When CuAu-type silver indium sulfide is calculated with strained cells' levels (r2SCAN, without spin-orbit coupling), the electrons' deformation potential is 4.2 eV.

When AgMg<sub>2</sub>InTe<sub>4</sub> (space group I-42m) is calculated with strained cells' levels (r2SCAN, without spin-orbit coupling), the electrons' deformation potential is 3.7 eV.

When cubic indium germanate is calculated with strained cells' levels (r2SCAN, without spin-orbit coupling), the electrons' deformation potential is 9.2 eV.

When ZnAlSbTe (space group R3m) is calculated with strained cells' levels (r2SCAN, without spin-orbit coupling), the electrons' deformation potential is 4.1 eV.

When Mg2HgS3 (space group Cmc21) (temperature: 600, bands: hse06, carriers: electrons, doping: 19) is calculated with strained cells' levels (r2SCAN, without spin-orbit coupling), the electrons' deformation potential is 3.0 eV.

When Be<sub>2</sub>GeSiP<sub>4</sub> (space group I-4) is calculated with strained cells' levels (r2SCAN, without spin-orbit coupling), the electrons' deformation potential is 1.8 eV.

When Al<sub>2</sub>GeS (space group I-42d) is calculated with strained cells' levels (r2SCAN, without spin-orbit coupling), the electrons' deformation potential is 2.1 eV.

We ran strained cells' levels (r2SCAN, without spin-orbit coupling) on Zn<sub>2</sub>GeSiAs<sub>4</sub> (space group I-4) and found that its electrons' deformation potential is 4.2 eV.